Computed values

crystal & system & functional & remark & log10 of the uptake rate on Cu(111) over that on SiO2 (250 °C) & log10 of the uptake rate on Cu(111) over that on SiO2 (350 °C) \\
\hline
clean Cu(111) vs. amorphous SiO2 with 4.1 OH/nm² & initial uptake of (cyclopentadienyl)tris(dimethylamido)hafnium after the inhibitor 1,3-dimethylimidazol-2-ylidene (100 Pa; a full layer wherever it stays), gas-phase precursor at a pressure of 10 Pa & transition-state theory on optB88-vdW//r2SCAN+rVV10 (no better than guessing on published processes) & r2SCAN+rVV10 missed its lab check on sticking probabilities; first steps on ideal surfaces, not a film's selectivity; one patch of a glass that a learned potential made; the slab has a lower form; this approach missed its lab check on selectivity; uptake on Cu(111) is rough; uptake on SiO2 may be too high & -15.4 & -13.9 \\